DFT results

- amorphous InGaZnO4, O atom (bonded to 1 In, 1 Ga and 1 Zn; to 1 In, 1 Ga and 2 Zn without the defect; 2.58 Å from the defect) at an O vacancy holding one H (charge -1; as H on metal; the missing O was bonded to 3 In and 1 Zn; nearest metals In at 2.1 Å, Zn at 2.3 Å, In at 2.5 Å, In at 2.8 Å and Ga at 3.0 Å): LAK on r²SCAN geometries (remark: such values missed their lab check; a learned potential made the glass; it may ionize in a larger cell; metals trap two of the electrons, and in HSE06 such forms are almost never as stable as charge +1; includes a lasting rearrangement of the glass) ¹⁷O NMR quadrupolar coupling parameter C_Q 4.81 MHz